tetragonal MoPt8 (I4/mmm, tetragonal), (100) slab, 8.3 Å film / LDA / work function Φ 5.6 eV
PtTa2Se6, atomically thin sheet / r²SCAN+D3(BJ)-ATM / work function Φ 5.1 eV